{"formula": "Mo((CH3)3CN)2Cl2* → Mo((CH3)3CN)Cl2* + (CH3)3CN* on Mo(110) with 11.4 O nm⁻² preadsorbed", "case": "A = 1.75 nm²", "xc": "harmonic transition-state theory on rev-vdW-DF2", "remark": "this method missed its lab check on clean surfaces' barriers; the layer rearranges into a higher form than its reference, and a lower one may exist; it may split as it lands; the layer has a lower arrangement that the search missed; may be too fast, as any rise to the separated fragments isn't counted", "log10 of the forward rate constant in s⁻¹ (200 °C)": 3.5, "log10 of the forward rate constant in s⁻¹ (300 °C)": 5.3, "log10 of the forward rate constant in s⁻¹ (400 °C)": 6.5}
{"formula": "the reaction Ru(Me-amd)2(CO)2* → Ru(Me-amd)(CO)2* + Me-amd* on Ru(10-15) precovered with 23.6 B per nm²", "case": "1.69 nm² cell, Me-amd: N,N'-dimethylacetamidinate", "xc": "harmonic transition-state theory on RPBE//rev-vdW-DF2", "remark": "the search may have missed a lower arrangement of the layer; the barrier may be too low, as DFT didn't follow the whole path", "log10 of the forward rate constant in s⁻¹ (200 °C)": -7.2, "log10 of the forward rate constant in s⁻¹ (300 °C)": -3.6, "log10 of the forward rate constant in s⁻¹ (400 °C)": -1.2, "log10 of the backward rate constant in s⁻¹ (300 °C, per site at unit coverages)": -31.2, "log10 of the reaction probability per collision from the gas (300 °C)": -14.4}
{"formula": "the reaction CCCC(CF3)O* → CCCC(CF2)O* + F* on Al/Cu-terminated θ-CuAl2(101)", "xc": "harmonic transition-state theory on RPBE//rev-vdW-DF2", "remark": "the surface itself rearranges", "log10 of the forward rate constant in s⁻¹ (200 °C)": 6.8, "log10 of the forward rate constant in s⁻¹ (300 °C)": 7.8, "log10 of the forward rate constant in s⁻¹ (400 °C)": 8.6, "log10 of the backward rate constant in s⁻¹ (300 °C, per site at unit coverages)": -2.9}
{"formula": "reaction Ir(cyclo[CH2CH2CHCHCH2CHCHCH])(Cp)* → Ir(Cp)* + cyclo[CH2CH2CHCHCH2CHCHCH]* on Ir(100)", "xc": "harmonic transition-state theory on r2SCAN+rVV10//rev-vdW-DF2", "remark": "the same calculation in rev-vdW-DF2 missed its lab check on barriers; an adsorbate's ring lies on the surface, and has nearly left its metal; a much lower path may exist; an earlier saddle may be higher", "log10 of the forward rate constant in s⁻¹ (200 °C)": -5.2, "log10 of the forward rate constant in s⁻¹ (300 °C)": -2.0, "log10 of the forward rate constant in s⁻¹ (400 °C)": 0.3}